According to r²SCAN, 24R-SiC has a modulus of elasticity in shear of 203 GPa and a Young's modulus of 469 GPa. In the lab, SiC (phase not stated) shows a shear modulus of 187 GPa (ceramic) and a Young's modulus of 470 GPa (whisker). At the r2SCAN+DMFT at 600 K with a fixed double counting, paramagnetic, with an assumed rate for phonons level, Ga3Co4Ge (R3, #146) (remark: with mostly assumed scattering) shows a ρ_DMFT(600 K) of 100 μΩ·cm. According to r²SCAN, DyLi3P2 (P-3m1, #164) has a cell volume per atom of 16.0 Å3/atom. At the Meep, on r2SCAN level, LaBa3O4 (C2/m, #12) shows a polarization extinction ratio (PER) of the wire grid at 248 nm of 7.1 dB and a transmission of the wire grid at 248 nm of 75 %. At the DD-r2SCANH with spin-orbit coupling level, K6MgTe4 (P63mc) shows a lowest direct band-to-band transition energy minus band gap in DD-r2SCANH of 0.00 eV. According to evGW0 from r2SCAN, Ba(ClO4)2 (Fddd) has a minimum vertical QP gap in eigenvalue-only self-consistent GW with fixed W (evGW0) of 10.45 eV. At the HSE06 level, Mo12Zn11Na2O48 (P1, #1) shows a volumetric mass density of 4.15 g/cm^3 and an energy above the convex hull of competing phases of 5 meV/atom. At the Boltzmann equation in r2SCAN level, Mg2VO3 (P-3m1) (remark: without scattering by spins) shows a κ_L,max/κ_L,min at room temperature (r2SCAN, BTE) of 1.32, a lattice thermal conductivity along the least conductive direction at room temperature (BTE, r2SCAN) of 25.15 W m⁻¹ K⁻¹ and an average κ_L at room temperature (BTE, r2SCAN) of 30.51 W m⁻¹ K⁻¹. According to r²SCAN, ilmenite TiFeO3 has an E_f of -2.54 eV atom⁻¹. Experiment gives it a formation enthalpy of -1231.9 kJ/mol (ilmenite, 298.15 K). According to r²SCAN, Nb5Cu4Si4 (I4/m) has an intrinsic (phonon-limited) resistivity along the easy transport direction at room temperature of 28.47 μΩ·cm. According to r2SCAN+rVV10, SnCd2SiAs4 (I-4, #82) has a cell volume per atom of 25.8 Å3/atom. At the r²SCAN level, MnCd2Te3 (P3m1, #156) shows a direction-averaged CLTE at room temperature (full QHA with r2SCAN) of 5.5 10⁻⁶/K and a fraction of the positive contribution to thermal expansion canceled by modes with negative Grüneisen parameters at room temperature (r2SCAN) of 49 %. According to HSE06+D3, RbH2I3O9 (P1, #1) has a computed band gap E_g of 4.89 eV. According to r2SCAN+U, Mo4Gd2O15 (P21/c, #14) (gap: own, wavelength: 589, thickness: 30) has a computed absorption onset relative to the band gap of 0.16 eV, a computed Kane energy E_P of the lowest direct interband transition of 0.00 eV, a refractive index n (λ = 589 nm) of 2.17 and a refractive-index anisotropy at 589 nm of 0.075. According to HSE06, Al4ZnAs4S (R3m, #160) has a κ_L along a at room temperature (HSE06, BTE) of 21.55 W m⁻¹ K⁻¹, a κ_lat along the b axis at room temperature from the phonon Boltzmann equation in HSE06 of 21.55 W m⁻¹ K⁻¹, a phonon thermal conductivity along c at room temperature from Boltzmann transport calculations with the HSE06 hybrid functional of 18.13 W m⁻¹ K⁻¹, a phonon mean free path at which the normalized cumulative κ_L reaches 0.5 (BTE with HSE06, T = 300 K) of 163.6 nm, a HSE06-BTE average κ_lat at room temperature with no isotope scattering of 20.75 W m⁻¹ K⁻¹ and a Γ_4ph/Γ_total of heat-carrying modes (300 K, BTE, HSE06) of 12.0 %. According to r²SCAN, the (111) surface of Fe5B2 (Cmmm, #65) has an E_surf of 2.54 J m⁻². At the r2SCAN+DMFT at 600 K with a fixed double counting level, Fe14CrSi (Cmmm, #65) shows a relative change in resistivity for a tenfold reduction in the assumed scattering rate of 9 %, a thermoelectric power factor S²σ of the paramagnetic phase at 600 K from DMFT of 0.2 μW/(cm K²) and a κ_el (DMFT, PM phase, T = 600 K) of 16.3 W m⁻¹ K⁻¹. At the r²SCAN level, the (20-1) surface of Ca4Cu (C2/m) shows a work function φ of 2.80 eV. At the r2SCAN+rVV10 level, the (001) surface of MgB4 (Pnma, #62) shows an E_surf of 2.66 J m⁻². According to Meep, on r2SCAN with the gap of HSE06, ZrPbTl2S4 (C2/c, #15) has an efficiency of one zone of a flat lens at a wavelength of 532 nm of 83.2 %. At the r2SCAN+rVV10 level, CuSn2Sb3 (Cc) shows a photon-energy span of the hyperbolic band of 0.00 eV, a CIELAB chroma C*_ab of 2, a CIELAB L* of 72, an a* of -1, a CIELAB b* of -1 and a solar absorptance of a flat surface of 54 %. At the r2SCAN+rVV10 level, zinc-blende BeS (F-43m) shows an E_f of -1.24 eV atom⁻¹. Experiment gives it a formation enthalpy of -233.9 kJ/mol (298 K). At the r²SCAN level, the (10-10) surface of MnCu4In (P63mc) shows an E_surf of 1.42 J m⁻². At the Boltzmann equation in PET-OMat, on a structure that the potential relaxed and DFT didn't level, Ti2FeO5 (Cmcm, #63) (temperature: 300) (remark: without scattering by spins) shows a mean lattice thermal conductivity κ_L at room temperature (BTE, machine learning potential) of 4.97 W m⁻¹ K⁻¹, a MLIP-BTE lattice thermal conductivity κ_L in the best-conducting direction at room temperature of 6.07 W m⁻¹ K⁻¹, a LTC in the most thermally resistive direction at room temperature from the phonon Boltzmann equation with MLIP force constants of 4.37 W m⁻¹ K⁻¹, a κ_ph anisotropy ratio (max/min, 300 K, MLFF + BTE) of 1.39, an average isotopically pure lattice thermal conductivity at room temperature (BTE, machine-learning potential) of 4.98 W m⁻¹ K⁻¹ and a 300 K lattice thermal conductivity (LTC) along a from the Peierls–Boltzmann equation using a machine-learned potential of 6.07 W m⁻¹ K⁻¹. According to r²SCAN, the (102) surface of Y2SbSe (Pmmn, #59) has an E_surf of 0.54 J m⁻². At the r2SCANh level, AgBiW2O8 (C2/m) shows a high-frequency dielectric constant of 4.89, a min. optical phonon freq. (Γ point) of -4 cm⁻¹ and a maximum phonon frequency ω_max at Γ (with NAC) of 956 cm⁻¹. At the r2SCAN+rVV10 level, In2ZnAg2S5 (C2221, #20) shows a modulus of elasticity in shear of 16 GPa and a Young's modulus of 46 GPa. According to r²SCAN, NiTeO4 (P2/c, #13) (temperature: 300) (remark: without scattering by spins) has a r2SCAN Boltzmann-transport lattice thermal conductivity κ_l along the best-conducting direction at room temperature of 17.92 W m⁻¹ K⁻¹, an isotropic average of the lattice thermal conductivity tensor at room temperature without isotopic disorder (phonon Boltzmann equation, r2SCAN meta-GGA) of 14.58 W m⁻¹ K⁻¹, a r2SCAN-BTE κ_l ∥ a at room temperature of 12.94 W m⁻¹ K⁻¹, a lattice thermal cond. κ_latt ∥ b (T = 300 K, r2SCAN, Boltzmann eq.) of 12.80 W m⁻¹ K⁻¹ and a r2SCAN BTE lattice thermal conductivity along c at room temperature of 16.88 W m⁻¹ K⁻¹. At the Boltzmann equation in r2SCAN+rVV10 level, Cd4GeSe6 (Cc, #9) shows a wave-like tunneling fraction of the lattice thermal conductivity at room temperature from the Boltzmann transport equation with r2SCAN of 17.68 %, a κ_L,max/κ_L,min at room temperature (r2SCAN, BTE) of 1.17, a lattice thermal conductivity along the least conductive direction at room temperature (BTE, r2SCAN) of 0.73 W m⁻¹ K⁻¹, an average phonon linewidth-to-frequency ratio at room temperature from the Boltzmann transport equation with r2SCAN of 3.00 % and an average κ_L at room temperature (BTE, r2SCAN) of 0.81 W m⁻¹ K⁻¹. According to r²SCAN, Al2Cu4Y (I4/mmm, #139) has a modulus of elasticity in shear of 59 GPa and a Young's modulus of 153 GPa. At the r²SCAN level, the (114) surface of Pd4Pr2P3 (I-4m2, #119) shows a work function φ of 3.92 eV. According to r²SCAN, GaCa2Ge (Amm2, #38) has a cell volume per atom of 25.4 Å3/atom.